Calculated properties

1. tetragonal (P42/nmc) Hf0.5Zr0.5O2 with Gd on 6.25% of the cation sites, Ge on 3.12% of the cation sites and compensating vacancies on 1.56% of the O sites, stress-free, one quasi-random Zr15Hf14Gd2GeO63 cell: r²SCAN (remark: not checked against measurements) direction-averaged optical permittivity 4.83
2. tetragonal (P42/nmc) ZrO₂:Pr with Pr at a cation-site fraction of 12.5% and compensating V_O at an O-site fraction of 3.12%, stress-free, one quasi-random Zr28Pr4O62 cell: HSE06 (remark: not checked against measurements) direction-averaged optical permittivity 4.63